Computed values

Formula, Space group, Theory, Result
LaCo2Ga, R-3m, r2SCAN, shortest Co–Ga bond length 2.43 Å; shortest La–Co bond length 2.75 Å
Sr2GaGe3, Cm, r2SCAN, shortest Ga–Ge bond length 2.51 Å; NN Ge–Ge separation 2.54 Å; shortest Sr–Ge bond length 3.17 Å
Na3Bi2MnS6, C2/m, r2SCAN, shortest Mn–S bond length 2.41 Å; shortest Bi–S bond length 2.79 Å; shortest Na–S bond length 2.83 Å
BaAgGa11, C2/m, r2SCAN, shortest Ag–Ga bond length 2.65 Å; NN Ga–Ga separation 2.65 Å; shortest Ba–Ga bond length 3.44 Å